Simulation summary

[r²SCAN+rVV10] Cs2MoOBr5 (space group I4mm), F substitutional on O (F_O), 1 in 4: net spin magnetic moment per cell = 5 μB, highest spin magnetic moment among all atomic sites = 1.207 μB
[TM] calcium gallium oxide (Ca3Ga2O6) (space group I4/mmm), N substitutional on O (N_O) (2-fold site), 4.17% N: net spin magnetic moment per cell = 1 μB, highest spin magnetic moment among all atomic sites = 0.516 μB
[HSE06] In2Al5As6Sb (space group Cm), neutral vacant As site (Va_As) (site 1 of 6), 42-atom cell (remark: doubtful): net spin magnetic moment per cell = 1 μB
[TPSSh] NaGeBiTe3 (space group P3m1), neutral Bi vacancy, 24-atom cell (remark: doubtful): net spin magnetic moment per cell = 1 μB